compound; space group; theory; remark; heat of formation [eV per atom]
tetragonal SiVZr; No. 129; HSE06; doubtful: it includes the strain energy of another functional's geometry; -0.89
monoclinic ordered SnSe0.6Te0.4; No. 12; r²SCAN; -; -0.34